Calculated properties

According to r2SCAN+rVV10, Pt3 cluster adsorbed on clean MgO(100) (no chemical reaction with the support) (remark: this method missed its lab check) has an energy of the heaped or upright form less the flat-lying form of -0.89 eV.

At the rev-vdW-DF2 level, an adsorbed Rh6 cluster on an α-cristobalite SiO2(101) slab with areal densities of 2.4 nm⁻² for OSi(CH3)3 and 2.4 nm⁻² for OH (no chemical reaction with the support) (remark: the same calculation in r2SCAN+rVV10 missed its lab check; may include a change of the surface itself; an atom lies within the surface; the flat form isn't level) shows an energy of the heaped or upright form less the flat-lying form of -1.55 eV.

At the RPA@PBEsol//r2SCAN+rVV10 level, a 4-atom Au cluster on single-layer hexagonal BN (no chemical reaction with the support) (remark: the flat form may be barely stable, or a saddle; not checked against measurements; its convergence wasn't tested) shows an energy of the heaped or upright form less the flat-lying form of -0.48 eV.

According to rev-vdW-DF2, a 2-atom W cluster on a free monolayer of MoS2, with one top S in 16 missing (unreacted with the surface) (remark: the same calculation in r2SCAN+rVV10 missed its lab check; only one of the forms has an atom in the vacancy; rests on an intact structure that is metastable against reacting with the surface; the flat form isn't level) has an energy of the heaped or upright form less the flat-lying form of 3.51 eV.

According to r2SCAN+rVV10, supported Pt_6 cluster on bare β-phase Mo2N(001) (no chemical reaction with the support) (remark: this method missed its lab check; the slab's magnetism may be an artefact) has an energy of the heaped or upright form less the flat-lying form of 0.92 eV.

At the PBEsol level, a 5-atom niobium nucleus on the surface of monolayer WSe2 (no chemical reaction with the support) (remark: the same calculation in r2SCAN+rVV10 missed its lab check; the program warned about an electronic state) shows an energy of the heaped or upright form less the flat-lying form of -1.87 eV.

According to PBEsol, a 6-atom Pd cluster on Cu(111) (unreacted with the surface) (remark: the same calculation in r2SCAN+rVV10 missed its lab check; a larger cell may hold a lower, longer shape) has an energy of the heaped or upright form less the flat-lying form of 0.88 eV.

At the RPBE level, a 5-atom Ni cluster on θ-TaN(0001) with a full layer of NH in the sites of the next N (no chemical reaction with the support) (remark: the same calculation in r2SCAN+rVV10 missed its lab check; a lower flat form between the capping groups may have been missed; a much lower form may have been missed; rests on an intact structure that is metastable against reacting with the surface; the flat form may be barely stable, or a saddle; an idealized termination) shows an energy of the heaped or upright form less the flat-lying form of -1.17 eV.